Computed values

NbC (space group Fm-3m), substitutional Pt on the C site
functional: optB86b-vdW on r2SCAN geometries
remark: not checked against measurements
solution energy of Pt relative to bulk Pt and diamond: 3.31 eV

clean a-Al2O3 slab, surface Al atom (bonded to 5 O; 3.0 Å below the adsorbate-free surface's top heavy atom) beside reacted InMe3 (split into C2H6In (on O) and CH3 (on Al)), areal coverage of 0.90 per square nanometer
functional: HSE06 ΔSCF on r2SCAN+rVV10 geometries
remark: its lab check passed, but had no case like this; one small patch, and a learned potential made the glass; other products may be lower
Al 2p3/2 binding energy shift relative to the substrate peak: 0.04 eV